Computed values

| Formula | Case | Method | Remark | Result |
|---|---|---|---|---|
| structurally distorted (100)-oriented cubic TaN with a bare surface | surface Ta atom (bonded to 5 N, and to S of the adsorbate; 0.7 Å below the adsorbate-free surface's top heavy atom) beside intact adsorbed thiophene, coverage 0.65 × 10¹⁴ cm⁻² | r²SCAN ΔSCF on r²SCAN+rVV10 geometries | its lab check passed, but had no case like this; the thin slab distorts; the surface is metastable, as it has a lower form; the slab is probably too thin, so it may be 0.4 eV off | Ta 4f7/2 binding energy shift relative to the substrate peak -0.12 eV; initial-state contribution to the substrate-referenced tantalum 4f7/2 binding-energy shift -0.20 eV; relaxation contribution to the Ta 4f7/2 chemical shift with respect to the substrate peak 0.08 eV |
| (0001)-oriented β-Si3N4 with surface concentrations of 6.0 × 10¹⁴ NH2/cm² and 6.0 × 10¹⁴ NH/cm² | Ta atom (in C12H29N3Ta; bonded to 3 N, and to N of the surface) of the adsorbed product of the step N-H* + Ta(NtBu)(NEt2)3 → N-Ta(NtBu)(NEt2)2* + HNEt2, coverage 0.67 × 10¹⁴ cm⁻² | HSE06 ΔSCF on r²SCAN+rVV10 geometries | not checked against measurements; the product may have lower forms; less sure for a transition metal in a compound | core-level Ta 4f7/2 binding-energy shift (relative to Ta bonded to 4 N in gaseous Ta(NtBu)(NEt2)3) -0.56 eV |
| Ta2O5 (amorphous, 4.7 surface OH per nm²) | surface Ta atom (bonded to 5 O, and to O of the adsorbate; 3.8 Å below the adsorbate-free surface's top heavy atom) beside intact adsorbed MeOH, coverage 0.79 × 10¹⁴ cm⁻² | r²SCAN ΔSCF on r²SCAN+rVV10 geometries | its lab check passed, but had no case like this; one small patch, and a learned potential made the glass; the surface is metastable, as it has a lower form; less sure for a transition metal in a compound | Ta 4f7/2 binding energy shift relative to the substrate peak -0.21 eV; initial-state contribution to the substrate-referenced tantalum 4f7/2 binding-energy shift -0.22 eV; relaxation contribution to the Ta 4f7/2 chemical shift with respect to the substrate peak 0.01 eV |
| Si0.5Ge0.5(100)-(2×1) with the dangling bond of every dimer atom saturated by one H | Ta atom (bonded to H and 5 Cl) of intact adsorbed TaCl5, coverage 0.82 × 10¹⁴ cm⁻² | PBEsol ΔSCF on r²SCAN+rVV10 geometries | not checked against measurements; one random arrangement of the alloy; less sure, as electrons probably drifted into a level that the hole pulls down; less sure for a transition metal in a compound | Ta 4f7/2 BE shift from Ta with 5 bonded Cl neighbors in TaCl5 vapor -2.41 eV |
| clean (111) surface of rhodium | Ta atom (in Cl4Ta; bonded to 4 Cl, and to 3 Rh of the surface) of the adsorbed product of the step TaCl5 → TaCl4* + Cl*, coverage 1.01 × 10¹⁴ cm⁻² | RPBE ΔSCF on r²SCAN+rVV10 geometries | not checked against measurements; the product may have lower forms; less sure for a transition metal in a compound | shift in Ta 4f7/2 core ionisation energy (binding energy plus adsorbate-free surface work function) relative to tantalum attached to 5 Cl in TaCl5 gas -4.20 eV |
| hydroxyl-terminated α-Al2O3(0001) at a bridging OH coverage of 15.3 nm⁻² | Ta atom (in Br5Ta; bonded to 5 Br, and to O of the surface) of reacted TaBr5 (turned into Br5HOTa (with OH from the slab, with no bond to the surface)), coverage 0.73 × 10¹⁴ cm⁻² | r²SCAN ΔSCF on r²SCAN+rVV10 geometries | not checked against measurements; other products may be lower; less sure, as electrons probably drifted into a level that the hole pulls down; less sure for a transition metal in a compound | Ta 4f7/2 BE shift from Ta with 5 bonded Br neighbors in TaBr5 vapor -2.54 eV; core-hole screening part of the Ta 4f7/2 CLS relative to Ta coordinated to 5 Br in an isolated TaBr5 molecule -0.88 eV |